Computed values

HSE06 on r2SCAN geometries predicts that β-Ga2O3 (space group C2/m) doped with 1.6×10²¹ cm⁻³ Nb (4.17% substitution on the Ga sublattice) (periodic array of neutral dopants, site beside 6 O, at the undoped r2SCAN lattice, site symmetry m, no spin-orbit coupling) (remark: not checked against measurements; dopant states pin the Fermi level, so the carrier count is an estimate) has a theoretical mean energy of the majority-spin Nb d level in the gap (above the valence band edge) of 4.03 eV, a theoretical bottom of the majority-spin Nb d level in the gap (above the valence band edge) of 3.99 eV, a theoretical top of the majority-spin Nb d level in the gap (above the valence band edge) of 4.07 eV, a filling of the majority-spin Nb d level in the gap of 100 % and a share on Nb of the majority-spin Nb d level in the gap of 82 %.